Simulation summary

Task: estimate the DFT-r2SCAN result for Ta1 W4 in I4/m, tetragonal.
Answer: calculated SOC-corrected band gap 0.00 eV

Task: estimate the DFT-HSE06 result for Bi1 Ge1 Se5 Sr2 in Cmc21, orthorhombic.
Answer: calculated SOC-corrected band gap 0.00 eV